We ran DFT (PBE) on SnSiO4 (Cmmm) and found that its softest optical mode frequency at q = 0 (negative if unstable) is 142.2 cm-1 and its mean electronic dielectric constant ε_∞ is 4.155. We ran PET-MAD-S 1.6 (machine-learned potential) on LiAgH2 (#166) and found that its softest optical mode frequency at q = 0 (negative if unstable) is -232.4 cm-1. We ran DFT (PBE) on InGaAlAs3 (#156) and found that its softest optical mode frequency at q = 0 (negative if unstable) is 45.25 cm-1. When a nanosheet of ScAsSe2Te (on the lattice of ScSbSe2Te) is calculated with DFT (PBE) (remark: doubtful: differences from other cells or methods may come from unequal k-meshes, smearings or other settings), the softest optical mode frequency at q = 0 (negative if unstable) is 18.83 cm-1. We ran MACE-MPA-0 (machine-learned potential) on ordered Ba0.5Sr0.5RuO3 (#38) and found that its softest optical mode frequency at q = 0 (negative if unstable) is 79.99 cm-1. When BaSnZr2O6 (#121) is calculated with MACE-MPA-0 (machine-learned potential), the softest optical mode frequency at q = 0 (negative if unstable) is -103.4 cm-1. We ran PET-OMAD-S (machine-learned potential) on ordered Ge0.9Si0.1 (#119) and found that its softest optical mode frequency at q = 0 (negative if unstable) is 59.92 cm-1. We ran CHGNet 0.3.0+D3(BJ) (machine-learned potential) on CdI2-type HfSe2 (-0.5% biaxial strain in the (0001) plane) and found that its softest optical mode frequency at q = 0 (negative if unstable) is 86.02 cm-1. We ran DFT (LDA) on cubic InN (-4.5% biaxial strain in the (001) plane) and found that its softest optical mode frequency at q = 0 (negative if unstable) is 472.4 cm-1. When chalcopyrite AgGaSe2 is calculated with DFT (r2SCAN), the softest optical mode frequency at q = 0 (negative if unstable) is 24.86 cm-1. We ran PET-OMAD-S (machine-learned potential) on YSi2 (P6/mmm) (+3% biaxial strain in the (0001) plane, other dimensions held) and found that its softest optical mode frequency at q = 0 (negative if unstable) is 154.5 cm-1. We ran DFT (PBE) on SrNaIn2 (#225) (-1.6% uniaxial strain along [110]) and found that its softest optical mode frequency at q = 0 (negative if unstable) is 54.18 cm-1. We ran DFT (PBE) on MgHfO3 (R32) and found that its softest optical mode frequency at q = 0 (negative if unstable) is 139.0 cm-1. We ran SevenNet-l3i5 (machine-learned potential) on LiRh (#187) and found that its softest optical mode frequency at q = 0 (negative if unstable) is 131.0 cm-1. When MgB2ZrO6 (#148) is calculated with MACE-MPA-0 (machine-learned potential), the softest optical mode frequency at q = 0 (negative if unstable) is 150.8 cm-1. When a sheet of Ge2SSe (+4.8% biaxial strain in its plane) is calculated with DFT (PBE), the softest optical mode frequency at q = 0 (negative if unstable) is 77.72 cm-1.